Simulation summary

formula & space group & functional & volume per atom [Å³/atom] \\
\hline
Mg$_{2}$Y$_{2}$O$_{5}$ & P6$_{3}$/mmc & r2SCAN & 14.2 \\